Computed values

Task: estimate the DFT-PBEsol result for CGe2Si7 (#160).
Answer: volume 18.6 Å3/atom

Q: What does DFT-PBEsol give for ordered Co2Al2Si0.5Ge0.5 (#12)?
A: The volume is 12.9 Å3/atom.